Zr-Ti-Co compound ZrTi4Co (No. 123) / SevenNet-l3i5 (machine-learned potential) / E_form: -0.13 eV per atom